First-principles data

Calculations on Ca1 Cu3 Ge1 O12 Tc3 (R-3, rhombohedral) with r²SCAN+U yield a mass density of 6.38 g/cm^3 and an E_compound − E_competing phases of 15 meV per atom.
Calculations on Zn11Fe2O14 (P2/m) with r²SCAN+U yield a mass density of 5.58 g/cm^3 and an E_compound − E_competing phases of 16 meV per atom.
Calculations on Cd1 Cs2 O4 Pb1 (I-4, tetragonal) with r²SCAN yield a mass density of 6.17 g/cm^3, an E_compound − E_competing phases of 49 meV per atom and a cohesive energy of the solid of 3.34 eV/atom.
Calculations on Cr1 Ge1 La1 O5 (C2/c, monoclinic) with r²SCAN yield a mass density of 5.69 g/cm^3 and a cohesive energy of the solid of 5.85 eV/atom.